DFT results

Mg$_{5}$TiAl$_{2}$ [C222, no. 21] / r2SCAN meta-GGA / net spin moment 0.25 μB per atom
HfIr$_{2}$Zn [P4/mmm, no. 123] / GGA-PBEsol / stiffness matrix element C13 203.8 GPa / stiffness matrix element C33 308.3 GPa / stiffness matrix element C44 112.4 GPa / directionally averaged bare plasma frequency 3.748 eV / basal-plane Drude plasma energy ħω_p 3.517 eV / Drude plasma energy ħω_p along the c axis 4.171 eV
Cs$_{2}$CaMg$_{2}$S$_{4}$ [C2/m, no. 12] / GGA-PBEsol / incompressibility 30 GPa
Hf$_{3}$Mn$_{2}$In [Cmmm, no. 65] / optPBE-vdW (remark: without LO-TO splitting) / maximum zone-center phonon frequency (no LO-TO splitting) 225 1/cm
K$_{2}$MgGeO$_{4}$ [I$\bar{4}$, no. 82] / BEEF-vdW / electron effective mass m* 0.43 m₀
LiNbIrTl [F$\bar{4}$3m, no. 216] / GGA-PBEsol (remark: without LO-TO splitting) / maximum zone-center phonon frequency (no LO-TO splitting) 386 1/cm
rhombohedral niobium tungsten titanium carbide (NbWTi2C4) [R3m, rhombohedral] / PET-OMAD-S (machine-learned potential) / lowest zone-centre optic mode frequency (negative when imaginary) 87.39 1/cm
VZr$_{3}$Ti$_{2}$N$_{6}$ [P$\bar{3}$m1, no. 164] / r²SCAN+SOC / atomic volume 10.6 Å^3/atom
CsK$_{2}$Ag$_{3}$Sb$_{2}$ [R$\bar{3}$m, no. 166] / r²SCAN+D3(BJ)-ATM / average electronic part of the relative permittivity 7.423 / directionally averaged long-wavelength refractive index 2.724
GaB4N3P2 [Imm2] / r2SCAN meta-GGA / electron effective mass m* 0.46 m₀
TaTi$_{3}$CN [Imm2, no. 44] / r²SCAN+SOC / density of electronic states g(E) within roughly 0.2 eV on either side of the Fermi level 0.414 states/eV per atom
In$_{3}$Ga$_{5}$P$_{2}$As$_{6}$ [R3m, no. 160], at p = 1 GPa / HSE06 hybrid DFT / calculated smallest direct gap 0.732 eV